Simulation summary

Within DFT (PBEsol), the (100) facet of scandium(III) oxide (space group C2/m) (22.6-Å-thick slab) is found to have an ionization potential of 6.56 eV. Within PET-OMat-S (machine-learned potential), rock-salt LaSb (space group Fm-3m) is found to have a formation energy of -1.27 eV per atom. In experiments on it, the formation enthalpy is -70.8 kcal/mol (NaCl type). Within DFT (PBE), the (110) facet of RuFe2Ni (space group P4/mmm) (4.2-Å-thick slab) is found to have a density of states within about 0.2 eV of the Fermi level of 1.238 states/eV per atom, a spin polarisation near the Fermi level of 9.55 % and a largest spin moment on one atom of 3.021 μB. Within r2SCAN+D3(BJ), InGaSSe (space group R3m) is found to have a volume of 25.4 Å³ per atom. Within optB88-vdW, the (110) facet of CsCl-type ruthenium monosilicide (space group Pm-3m) (12.3-Å-thick slab) is found to have a density of states within about 0.2 eV of the Fermi level of 0.302 states/eV per atom. A neutral indium vacancy (site 2 of 3) in InGaN2 (space group P3m1) (36-atom cell, chemical potentials of the pure elements) was studied in DFT (PBEsol) (remark: doubtful: it includes the strain energy of another functional's geometry), where its formation energy equals 6.58 eV. The (100) facet of RuNiSi2 (space group P21) (9.1-Å-thick slab) was studied in HSE06 hybrid DFT, where its work function equals 4.36 eV. The (110) facet of Fe3Co2Al (space group P4/mmm) (3.9-Å-thick slab) was studied in r2SCAN meta-GGA, where its net magnetic moment equals 1.94 μB per atom.